[r2SCAN+rVV10] otherwise H-terminated Si(110), band of the wag of NH2 bonded to Si (mixed with the motion of the slab's own bonds; one mode per cell) at the reacting site after the step NH3(g) → NH2* + H* (at two bonded surface atoms (bare Si and bare Si)), cell area 1.3 nm² (remark: not checked against measurements; the product may have lower forms): infrared intensity I⊥ (per cell, field perpendicular to the surface plane) = 74 km/mol
[PBEsol] α-cristobalite SiO2(101) with 4.9 single silanols per nm², band of the O-H stretch of OH bonded to Hf (the 3rd highest in wavenumber of 3 such; one mode per cell) at the reacting site before the step Hf-O-H* + SiMe3(NMe2) → Hf-O-SiMe3* + HNMe2 (earlier: HfCl4 binds at O-H and loses Cl as HCl, then H2O replaces the grafted group's Cl with OH, releasing HCl (three times)), 1.6 nm² cell (remark: not checked against measurements; rough, from few k-points): IR band intensity per simulation cell (sum over both field directions parallel to the surface) = 44 km/mol